bare InAs(110), F atom (bonded to In of the surface) of the adsorbed product of the step WF6 → WF5* + F*, coverage 0.64 per nm² by r²SCAN ΔSCF on r²SCAN+rVV10 geometries (remark: its lab check passed, but had no case like this; the product may have lower forms) -> EB(F 1s) (adsorbate-free surface E_vac = 0, calibrated to one experimental line) 687.29 eV
AlN(0001) with 3/4 ML of F (1 ML = one per top-layer Al atom), surface F atom (bonded to Al; 0.1 Å below the adsorbate-free surface's top heavy atom; one of 4 alike) beside intact adsorbed H2S, at a coverage of 1.00/nm² by r²SCAN ΔSCF on r²SCAN+rVV10 geometries (remark: its lab check passed, but had no case like this; the slab has an unscreened polarization field; the slab's own field lowers the top's lines by roughly 0.55 eV against the substrate's; a bond of the surface opens) -> EB(F 1s) (adsorbate-free surface E_vac = 0, calibrated to one experimental line) 690.61 eV
Ge(100)-2×1 surface saturated with H–Ge–Ge–OH dimers, all oriented the same way within a row, F atom (bonded to Ge of the surface; F-surface Ge 1.74 Å) of reacted ClF3 (split into ClF (with no bond to the surface) and 2 × F (on Ge)), at a coverage of 0.78/nm² by HSE06 ΔSCF on r²SCAN+rVV10 geometries (remark: other products may be lower) -> EB(F 1s) (adsorbate-free surface E_vac = 0, calibrated to one experimental line) 688.79 eV
amorphous HfO2 with 6.7 F atoms/nm², surface F atom (bonded to Hf; accepting an H bond from N; 1.7 Å below the adsorbate-free surface's top heavy atom) beside intact adsorbed HNMe2, at a coverage of 0.84/nm² by HSE06 ΔSCF on r²SCAN+rVV10 geometries (remark: its lab check passed, but had no case like this; one small patch, and a learned potential made the glass; the surface is metastable, as it has a lower form; a bond of the surface opens) -> EB(F 1s) (adsorbate-free surface E_vac = 0, calibrated to one experimental line) 690.41 eV
bare, unpassivated (100) MgO, F atom (in F5W; bonded to W, and to Mg of the surface; one of 3 alike) of the adsorbed product of the step WF6 → WF5* + F*, at a coverage of 0.71/nm² by PBEsol ΔSCF on r²SCAN+rVV10 geometries (remark: its lab check passed, but had no case like this; the product may have lower forms) -> EB(F 1s) (adsorbate-free surface E_vac = 0, calibrated to one experimental line) 689.41 eV
clean Mo(110) surface, F atom (bonded to Ti) of intact adsorbed TiF4, at a coverage of 0.89/nm² by r²SCAN ΔSCF on r²SCAN+rVV10 geometries (remark: its lab check passed, but had no case like this) -> F 1s core-level binding energy (CLBE, Fermi-level reference, aligned to one measured peak) 684.06 eV
(110) face of silicon whose topmost atoms each carry a single hydrogen atom, F atom (bonded to Si of the surface; accepting an H bond from N) of reacted NF3 (split into F2HN (with H from the slab, with no bond to the surface) and F (on Si)), at a coverage of 0.80/nm² by HSE06 ΔSCF on r²SCAN+rVV10 geometries (remark: other products may be lower) -> EB(F 1s) (adsorbate-free surface E_vac = 0, calibrated to one experimental line) 690.35 eV
fluorinated ZnO(10-10) surface of wurtzite, 11.9 F per nm², surface F atom (bonded to Si of the adsorbate; level with the adsorbate-free surface's top heavy atom) beside reacted SiMe3Cl (split into C3H9Si (on F) and Cl (on Zn)), at a coverage of 0.75/nm² by r²SCAN ΔSCF on r²SCAN+rVV10 geometries (remark: its lab check passed, but had no case like this; the surface is metastable, as it has a lower form; other products may be lower) -> EB(F 1s) (adsorbate-free surface E_vac = 0, calibrated to one experimental line) 692.19 eV
hydroxylated monoclinic ZrO2(-111), with 4.5 bridging OH per nm², F atom (bonded to N; one of 3 alike) of intact adsorbed NF3, coverage 0.75 per nm² by r²SCAN ΔSCF on r²SCAN+rVV10 geometries (remark: its lab check passed, but had no case like this; at best metastable, as a reacted form is lower; less sure, as electrons probably drifted into a level that the hole pulls down) -> EB(F 1s) (adsorbate-free surface E_vac = 0, calibrated to one experimental line) 693.26 eV
bare, unpassivated (100) TiN, F atom (bonded to Ti, and to Ti of the surface; one of 4 alike) of intact adsorbed TiF4, at a coverage of 0.86/nm² by PBEsol ΔSCF on r²SCAN+rVV10 geometries (remark: its lab check passed, but had no case like this) -> F 1s core-level binding energy (CLBE, Fermi-level reference, aligned to one measured peak) 685.20 eV
polar-face SiO2/4H-SiC interface model 4, added F atom (bonded to 1 C at 1.39 Å; 0.4 Å into the amorphous SiO2 from the interface at the Si face (0001) of 4H-SiC) at a regular C-C bond with added 2 F (charge 0; 0.4 Å into the 4H-SiC from the interface at the Si face (0001) of 4H-SiC) in a stack by HSE06 ΔSCF (remark: atoms' shifts narrowly missed their lab check; one small model of the interface; a bond of the stack has broken; the named bond stays whole, and another breaks) -> F 1s BE (vs. 4H-SiC VBM, calibrated to one measured line) 683.78 eV
pseudomorphic Al0.25Ga0.75N/GaN(0001), added F atom (bonded to 3 Ga at 2.19 Å; 1.6 Å into the GaN from the interface at the Ga face (0001) of GaN) at an N vacancy with added F (charge +2; 1.6 Å into the GaN from the interface at the Ga face (0001) of GaN) in a stack by PBEsol ΔSCF on HSE06 geometries (remark: atoms' shifts narrowly missed their lab check; one small model of the interface; the alloy is an ordered stand-in) -> fluorine 1s core-electron binding energy (ref. GaN VBM, single-line experimental calibration) 685.69 eV
clean Al(111) surface, F atom (in F5W; bonded to W; F-W 1.88 Å) of the adsorbed product of the step WF6 → WF5* + F*, at a coverage of 0.91/nm² by r²SCAN ΔSCF on r²SCAN+rVV10 geometries (remark: its lab check passed, but had no case like this; the product may have lower forms) -> F 1s core-level binding energy (CLBE, Fermi-level reference, aligned to one measured peak) 683.83 eV
(0001) face of ruthenium with 25% of its hcp hollows filled by oxygen in a 2×2 superstructure, F atom (in F5W; bonded to W; F-W 1.83 Å; one of 2 alike) of the adsorbed product of the step WF6 → WF5* + F*, at a coverage of 0.99/nm² by r²SCAN ΔSCF on r²SCAN+rVV10 geometries (remark: its lab check passed, but had no case like this; the product may have lower forms) -> F 1s core-level binding energy (CLBE, Fermi-level reference, aligned to one measured peak) 684.88 eV
NiSi(010) (clean surface, Pnma indexing, b = shortest axis), F atom (in F4Ta; bonded to Ta, and to Si of the surface) of reacted TaF5 (split into F4Ta (on Si) and F (on Si)), at a coverage of 0.89/nm² by PBEsol ΔSCF on r²SCAN+rVV10 geometries (remark: its lab check passed, but had no case like this; the thin slab distorts; the surface is metastable, as it has a lower form; other products may be lower) -> F 1s core-level binding energy (CLBE, Fermi-level reference, aligned to one measured peak) 686.34 eV
a-HfO2-coated a-In2O3, added F atom (bonded to 2 Hf at 2.11 Å with an angle of 139°; 5.5 Å into the amorphous HfO2 from the interface) at an O vacancy with added F (charge +1; 5.5 Å into the amorphous HfO2 from the interface) in a stack by PBEsol ΔSCF on HSE06 geometries (remark: atoms' shifts narrowly missed their lab check; one small model of the interface) -> F 1s photoelectron binding energy Eb (from the a-In2O3 valence-band top, scale anchored to one experimental line) 684.22 eV
pristine hexagonal La2O3(0001), F atom (bonded to 3 La of the surface) of reacted HF (split into F (on La) and H (on O)), at a coverage of 0.83/nm² by PBEsol ΔSCF on r²SCAN+rVV10 geometries (remark: its lab check passed, but had no case like this; other products may be lower; a little less sure, as it converged slowly) -> EB(F 1s) (adsorbate-free surface E_vac = 0, calibrated to one experimental line) 688.06 eV
Al2O3 film on (0001)-oriented 4H-SiC, added F atom (bonded to 1 C at 1.48 Å and 1 Al at 2.15 Å with an angle of 112°; 0.4 Å into the amorphous Al2O3 from the interface at the C face (000-1) of 4H-SiC) at a C dangling bond (backed by three Si) with added F (charge 0; 0.4 Å into the 4H-SiC from the interface at the C face (000-1) of 4H-SiC) in a stack by PBEsol ΔSCF on HSE06 geometries (remark: atoms' shifts narrowly missed their lab check; one small model of the interface; includes a wider rearrangement of the stack) -> F 1s BE (vs. 4H-SiC VBM, calibrated to one measured line) 685.91 eV
(0001) surface of β-Si3N4 with 6.0 F/nm² and 6.0 NH/nm², surface F atom (bonded to Si, and to Ta of the adsorbate; level with the adsorbate-free surface's top heavy atom) beside intact adsorbed TaCl5, at a coverage of 0.67/nm² by HSE06 ΔSCF on r²SCAN+rVV10 geometries (remark: its lab check passed, but had no case like this) -> EB(F 1s) (adsorbate-free surface E_vac = 0, calibrated to one experimental line) 692.44 eV
bare Rh(111), F atom (in F5W; bonded to W; F-W 1.85 Å; one of 2 alike) of the adsorbed product of the step WF6 → WF5* + F*, coverage 1.01 per nm² by RPBE ΔSCF on r²SCAN+rVV10 geometries (remark: its lab check passed, but had no case like this; the product may have lower forms) -> F 1s core-level binding energy (CLBE, Fermi-level reference, aligned to one measured peak) 684.41 eV
clean Cu(111) surface, F atom (bonded to Nb; F-Nb 1.84 Å) of intact adsorbed NbF5, at a coverage of 1.14/nm² by r²SCAN ΔSCF on r²SCAN+rVV10 geometries (remark: its lab check passed, but had no case like this; a charge-transfer final state, so the main line may lie higher) -> F 1s core-level binding energy (CLBE, Fermi-level reference, aligned to one measured peak) 685.45 eV
bare, unpassivated (110) In0.5Ga0.5As, F atom (bonded to In of the surface) of reacted SF6 (split into F3S (with no bond to the surface), F (on In), F (on As) and F (on Ga)), at a coverage of 0.69/nm² by PBEsol ΔSCF on r²SCAN+rVV10 geometries (remark: its lab check passed, but had no case like this; the alloy is an ordered stand-in; other products may be lower) -> EB(F 1s) (adsorbate-free surface E_vac = 0, calibrated to one experimental line) 689.16 eV
clean (0001) face of Al2O3 in the alpha phase, F atom (in F3S; bonded to S; F-S 1.60 Å) of reacted SF4 (split into F3S (on O) and F (on Al)), at a coverage of 0.73/nm² by PBEsol ΔSCF on r²SCAN+rVV10 geometries (remark: its lab check passed, but had no case like this; other products may be lower) -> EB(F 1s) (adsorbate-free surface E_vac = 0, calibrated to one experimental line) 691.97 eV
low-cristobalite SiO2(101) with surface fluorine at an areal density of 4.9 nm⁻², surface F atom (bonded to Si, and to Zr of the adsorbate; 0.5 Å below the adsorbate-free surface's top heavy atom) beside intact adsorbed Zr(NMe2)4, at a coverage of 0.61/nm² by r²SCAN ΔSCF on r²SCAN+rVV10 geometries (remark: its lab check passed, but had no case like this; at best metastable, as a reacted form is lower) -> EB(F 1s) (adsorbate-free surface E_vac = 0, calibrated to one experimental line) 691.56 eV